Calculated properties

formula & space group & method & E$_{form}$ [eV/atom] \\
\hline
Cs2Li2SrF7 & C2/m & r2SCAN meta-GGA & -3.0 \\
tetragonal potassium neptunium molybdenum oxide (K$_{2}$NpMoO$_{6}$) & I4/mmm, no. 139 & r²SCAN+U & -2.5 \\
Ba3Pt4Bi4 & Immm & r²SCAN+rVV10 & -0.8 \\
rhombohedral rubidium manganese hydride (Rb$_{3}$Mn$_{2}$H$_{9}$) & R$\bar{3}$c, no. 167 & r2SCAN meta-GGA & -0.2 \\
monoclinic KYSiSe$_{4}$ & P2$_{1}$, no. 4 & r²SCAN+rVV10 & -1.4 \\
monoclinic barium uranium telluride (BaUTe$_{6}$) & P2$_{1}$/c, no. 14 & r²SCAN+rVV10 & -0.9 \\
hexagonal titanium molybdenum arsenide (TiMoAs) & P$\bar{6}$2m, no. 189 & r2SCAN meta-GGA & -0.7 \\
rhombohedral potassium strontium mercury chloride (K$_{2}$SrHgCl$_{6}$) & R3, no. 146 & r²SCAN+rVV10 & -2.0 \\